Computed values

## FeCo4Pt5 (Pmmm), (110) surface, 6.5 Å film
PBEsol results
DOS within ~0.2 eV of EF: 1.072 states/eV per atom
spin polarisation near the Fermi level: -59.26 %
maximum local spin moment: 3.056 Bohr magnetons

## Pt2 Sn3 (R-3c, no. 167)
HISS results
remark: doubtful
DOS within ~0.2 eV of EF: 0.250 states/eV per atom

## Pd1 Pt1(11-20) slab (P-6m2, no. 187), 9.5 Å film
r²SCAN results
remark: doubtful
DOS within ~0.2 eV of EF: 1.840 states/eV per atom

## Gd1 Sc1 Si1(100) slab (I4/mmm, no. 139), 8.3 Å film
r²SCAN results
DOS within ~0.2 eV of EF: 0.642 states/eV per atom
spin polarisation near the Fermi level: 71.25 %
maximum local spin moment: 7.047 Bohr magnetons

## Al5 Co1 Cu3 Ni1 (P4mm, no. 99)
PBEsol+SOC results
DOS within ~0.2 eV of EF: 0.274 states/eV per atom
maximum local spin moment: 0.506 Bohr magnetons
maximum absolute local orbital moment: 0.016 Bohr magnetons

## N1 Ti1 Zr1(100) slab (Pmn2_1, no. 31), 6.3 Å film
LDA results
DOS within ~0.2 eV of EF: 0.969 states/eV per atom

## Ca1 Ga3 Zn1(100) slab (I4mm, no. 107), 6.2 Å film
r²SCAN+SOC results
DOS within ~0.2 eV of EF: 0.394 states/eV per atom

## C2 Ce1 Co1(010) slab (Cc, no. 9), 10.4 Å film
r²SCAN results
DOS within ~0.2 eV of EF: 1.329 states/eV per atom